DFT results

Calculations on a neutral Ge-on-Si antisite in Ge3Si3N8 (R3) (28-atom cell) with DFT-PBEsol yield an avg. 1NN radial relaxation around the defect (+ outward, − inward) of 0.091 Å and a displacement d_max of the most displaced host atom of 0.098 Å.
With DFT (r2SCAN), we obtain for a neutral aluminum monovacancy (v_Al) in vanadium aluminium carbide MAX phase (32-site supercell) an avg. 1NN radial relaxation around the defect (+ outward, − inward) of -0.012 Å and a displacement d_max of the most displaced host atom of 0.071 Å.
Calculations on a neutral P vacancy (next to 1 Ga and 3 In) in GaIn2P2As (P3m1) (24-atom cell) with DFT (LDA) yield an avg. 1NN radial relaxation around the defect (+ outward, − inward) of -0.224 Å and a displacement d_max of the most displaced host atom of 0.246 Å.
With DFT (r2SCAN), we obtain for neutral hafnium on the germanium site (Hf_Ge) (site 1 of 2) in HfSnGe2O8 (C2) (24-site supercell) an avg. 1NN radial relaxation around the defect (+ outward, − inward) of 0.203 Å and a displacement d_max of the most displaced host atom of 0.390 Å.
Calculations on a neutral selenium monovacancy (V_Se) (site 2 of 2) in Ge4SSe2Te (Pm) (32-site supercell) with r2SCAN+rVV10 yield an avg. 1NN radial relaxation around the defect (+ outward, − inward) of -0.469 Å and a displacement d_max of the most displaced host atom of 0.541 Å.
Calculations on a neutral manganese monovacancy (V_Mn) in spinel MnRh2O4 (28-site supercell) with DFT-PBEsol yield an avg. 1NN radial relaxation around the defect (+ outward, − inward) of 0.158 Å and a displacement d_max of the most displaced host atom of 0.159 Å.
Calculations on neutral tin on the silicon site (Sn_Si) in SnGe4Si (P3m1) (54-site supercell) with DFT-PBE yield an avg. 1NN radial relaxation around the defect (+ outward, − inward) of 0.178 Å and a displacement d_max of the most displaced host atom of 0.219 Å.
Calculations on neutral tellurium on the cadmium site (Te_Cd) (site 2 of 5) in Cd5HgTe6 (P3m1) (36-site supercell) with DFT (LDA) yield an avg. 1NN radial relaxation around the defect (+ outward, − inward) of 0.165 Å and a displacement d_max of the most displaced host atom of 0.418 Å.
Calculations on a neutral carbon monovacancy (V_C) in columbium carbide (NbC) (F-43m) (32-site supercell) with DFT-PBEsol yield an avg. 1NN radial relaxation around the defect (+ outward, − inward) of -0.026 Å and a displacement d_max of the most displaced host atom of 0.075 Å.
With DFT-PBE, we obtain for a neutral gallium monovacancy (V_Ga) (site 1 of 3) in Ga3Al3NAs5 (Pmm2) (24-site supercell) an avg. 1NN radial relaxation around the defect (+ outward, − inward) of 0.052 Å and a displacement d_max of the most displaced host atom of 0.346 Å.
Calculations on a neutral S vacancy (site 2 of 2) in Sn2S3Se (Ima2) (24-atom cell) with DFT-PBE yield an avg. 1NN radial relaxation around the defect (+ outward, − inward) of 0.120 Å and a displacement d_max of the most displaced host atom of 0.437 Å.
Calculations on a neutral aluminum monovacancy (V_Al) (next to 6 Al and 6 Ni) in Ni3Al5 (C2/m) (32-site supercell) with DFT-PBEsol yield an avg. 1NN radial relaxation around the defect (+ outward, − inward) of -0.002 Å and a displacement d_max of the most displaced host atom of 0.233 Å.